DFT results

DFT-r2SCAN predicts that WTi₂O₆ (P3̄1m) has a μ_0M_s of 0.25 T and a spin polarization P at the Fermi energy of 97 %.
r²SCAN+rVV10 predicts that USeCl (P1̄) has a μ_0M_s of 0.41 T.
DFT-r2SCAN predicts that Sn₂Sc₂La₂O (I4/mmm) has a μ_0M_s of 0.12 T and a spin polarization P at the Fermi energy of 34 %.
r²SCAN+rVV10 gives NpCl₃F (C2/m) a μ_0M_s of 0.30 T.
DFT-r2SCAN gives Ba₇FeB₆O₁₈ (P1̄) a μ_0M_s of 0.099 T.
DFT-r2SCAN gives IrCoHfSc (F4̄3m) a μ_0M_s of 0.18 T and a spin polarization P at the Fermi energy of 69 %.
DFT-r2SCAN gives V₅MnO₁₂ (C2) a μ_0M_s of 0.39 T.
DFT-r2SCAN predicts that double perovskite ReFeCa₂O₆ has a μ_0M_s of 0.31 T and a spin polarization P at the Fermi energy of -100 %. As measured, ReFeCa2O6 (P21/c) has a saturation moment per atom of 0.24 μB (double perovskite).